DFT results

| Compound | Space group | Theory | CBM effective mass [m_0] |
|---|---|---|---|
| Pb3SnTe4 | Pm-3m | r2SCAN+rVV10 | 0.17 |
| C5H10N2O7P2 | P-1, #2 | r2SCAN+rVV10 | 14.00 |
| thallium copper scandium bromide (TlCuScBr6) | C2, #5 | r2SCAN+rVV10 | 12.00 |
| barium bismuth oxide (Ba4Bi2O) | I4mm, #107 | r2SCAN+rVV10 | 0.24 |